Computed values

rhombohedral Nd1 S2 Tl1 in No. 166
functional: r2SCAN+rVV10
elastic stiffness constant C11: 89.5 GPa
elastic stiffness constant C12: 26.9 GPa
elastic stiffness constant C13: 32.7 GPa
elastic stiffness constant C33: 76.8 GPa
elastic stiffness constant C44: 28.9 GPa
elastic stiffness constant C14: 11.3 GPa

orthorhombic Ga4 Ir5 Y2 in No. 69
functional: DFT-r2SCAN
electric field gradient Vzz at Y: 4.37 ×10²¹ V/m²
Y-site field-gradient asymmetry parameter: 0.93
electric field gradient Vzz at Ga: -11.3 ×10²¹ V/m²
Ga-site field-gradient asymmetry parameter: 0.71
Ga NQCC (absolute value): 46.6 MHz
highest ν_NQR(Ga): 25.2 MHz

tetragonal Ge1 Mn1 Nd1 in No. 129
functional: DFT-r2SCAN
ε″ (interband, 3 eV): 14
ε″ (interband, 5 eV): 12

orthorhombic Ag3 Al6 Ni1 in No. 58
functional: DFT-r2SCAN
first-neighbor distance r(Ni–Al): 2.43 Å
first-neighbor distance r(Ag–Al): 2.61 Å

Ti4NiC2 in Cmcm
functional: DFT-r2SCAN
ΔHf: -0.7 eV/atom

trigonal Ac1 La1 Ni2 Sb2 in No. 164
functional: DFT-r2SCAN
electric field gradient Vzz at La: -2.09 ×10²¹ V/m²
La-site field-gradient asymmetry parameter: 0.00
La NQCC (absolute value): 10.4 MHz
highest ν_NQR(La): 2.23 MHz
electric field gradient Vzz at Ac: -10.7 ×10²¹ V/m²
Ac-site field-gradient asymmetry parameter: 0.00

orthorhombic C3 K2 Li1 N3 S3 in No. 33
functional: DFT-r2SCAN
elastic stiffness constant C11: 30.7 GPa
elastic stiffness constant C12: 14.4 GPa
elastic stiffness constant C13: 10.2 GPa
elastic stiffness constant C22: 34.9 GPa
elastic stiffness constant C23: 7.9 GPa
elastic stiffness constant C33: 26.7 GPa

hexagonal Cu6 Y1 Zr2 in No. 191
functional: DFT-r2SCAN
plasma frequency ωp: 4.22 eV
square root of the mean-square Fermi velocity: 4.05 ×10⁵ m/s
ρ0λ product: 12.7 ×10⁻¹⁶ Ω m²
min. plasma freq.: 4.14 eV
largest principal plasma frequency: 4.26 eV
ρ0λ along the best axis: 12.1 ×10⁻¹⁶ Ω m²

hexagonal Fe3 Ir1 Nb2 in No. 194
functional: DFT-r2SCAN
plasma frequency ωp: 2.15 eV
square root of the mean-square Fermi velocity: 1.73 ×10⁵ m/s
ρ0λ product: 19.9 ×10⁻¹⁶ Ω m²
min. plasma freq.: 2.10 eV
largest principal plasma frequency: 2.24 eV
ρ0λ along the best axis: 17.9 ×10⁻¹⁶ Ω m²

orthorhombic Bi2 O3 in No. 60
functional: r2SCAN+rVV10
convex hull distance ΔE_hull: 48 meV atom⁻¹
energy of cohesion: 4.03 eV/atom
D_calc: 9.08 g/cm³
ΔEf with SOC: -1.129 eV/atom
observed: Bi2 O3 (monoclinic, P21/c): cohesive energy 3.573 eV per atom (0 K); Bi2 O3 (α (bismite), P21/c): density 9.371 g/cm³ (X-ray); Bi2 O3 (α, P21/c): formation enthalpy -571 kJ/mol (298 K)

La2MgPt4Sb3 in P-4m2
functional: DFT-r2SCAN
electric field gradient Vzz at La: -3.82 ×10²¹ V/m²
La-site field-gradient asymmetry parameter: 0.82
La NQCC (absolute value): 19.0 MHz
highest ν_NQR(La): 3.79 MHz
electric field gradient Vzz at Mg: 0.05 ×10²¹ V/m²
Mg-site field-gradient asymmetry parameter: 0.00

DyNiGe3 in Cmmm
functional: DFT-r2SCAN
elastic stiffness constant C11: 197 GPa
elastic stiffness constant C12: 69.1 GPa
elastic stiffness constant C13: 49.7 GPa
elastic stiffness constant C22: 264 GPa
elastic stiffness constant C23: 52.5 GPa
elastic stiffness constant C33: 187 GPa